First-principles data

compound; symmetry; case; method; remark; result
anatase TiO2; I41/amd; Al on Ti's site next to F on O's site, charge 0, atom: Ti with 5 O at 1.83 to 1.98 Å and 1 F at 2.09 Å, 2.1 Å from the defect; HSE06 ΔSCF on r2SCAN geometries; such values missed their lab check, which had only other elements; core-level Ti 2p binding-energy shift (relative to the perfect crystal) 0.03 eV
monoclinic HfO2(010) between TiN(001) electrodes with 3.7 more O per nm²; -; "Ti atom (bonded to 5 N at 2.00 to 2.19 Å and 1 F at 2.21 Å; bonded to the added F; in the electrode's outer plane) at F on O's site (2.0 Å into the monoclinic HfO2(010) from the electrode's outer plane) in a stack"; PBEsol ΔSCF on r2SCAN geometries; "atoms' shifts narrowly missed their lab check; one small model of the interface"; "core-level Ti 2p binding-energy shift (relative to the same atom without the defect) -0.35 eV; initial-state part of the Ti 2p shift (relative to the same atom without the defect) -0.40 eV; final-state (screening) part of the Ti 2p shift (relative to the same atom without the defect) 0.05 eV"